DFT results

Crystal, Symmetry, System, Functional, Remark, Result
BaVN3, Cmcm, at 4 GPa, N12, -, average volume per atom 14.7 Å³/atom
BaTiN2, P4/nmm, -, PET-OMAD-S (machine-learned potential), -, lowest zone-center optical phonon frequency (negative if imaginary) 109.0 1/cm
SnAg7, "Fm-3m, cubic", "+1.5% biaxial strain in the (111) plane, other dimensions held", DFT (r2SCAN), without LO-TO splitting, top zone-centre optical mode 153 1/cm
RbLa2NaTe4, "P2/m, monoclinic", -, DFT-PBEsol, -, heat of formation -1.38 eV/atom
Cd4BeTe5, R3m, "+2% uniaxial strain along [0001], other dimensions held", DFT-PBEsol, -, calculated energy gap 0.76 eV
Sn4RuMn, "I422, tetragonal", -, DFT (r2SCAN), -, calculated energy gap 0.00 eV
Zn3Co6Si2Ge, "Cmmm, orthorhombic", "+2% biaxial strain in the (001) plane, other dimensions held", SevenNet-0 (machine-learned potential), -, ΔE vs. the undeformed cell 12.43 meV atom⁻¹; mean in-plane normal stress in the tension-positive convention 8.193 GPa
Ga2Pd2LaBa, "P-3m1, trigonal", -, optB88-vdW, -, average volume per atom 24.9 Å³/atom